Computed values

We ran B2GP-PLYP-D3(BJ)//ωB97X-D3(BJ) on the gas-phase dissociative electron attachment e⁻ + SiH3(hfac) → SiH2(hfac) + H⁻ (hfac: hexafluoroacetylacetonato) (remark: not checked against measurements) and found that its thermochemical onset at 0 K is 1.19 eV.
When the gas-phase ion-pair formation e⁻ + BMe(OMe)2 → BMe(OMe)⁺ + OCH3⁻ + e⁻ is calculated with r2SCAN-D4//ωB97X-D3(BJ) (remark: not checked against measurements), the thermochemical onset at 0 K is 9.86 eV.
We ran ωB97M-V//ωB97X-D3(BJ) on the gas-phase electron-impact dissociative ionization WBr + e⁻ → W⁺ + Br + 2e⁻ (remark: not checked against measurements; includes a large, rough spin-orbit shift) and found that its thermochemical onset at 0 K is 11.16 eV.
We ran ωB97M-V//ωB97X-D3(BJ) on the gas-phase dissociative electron attachment e⁻ + TaF3Cl2 → TaF2Cl2⁻ + F (remark: not checked against measurements) and found that its thermochemical onset at 0 K is 3.63 eV.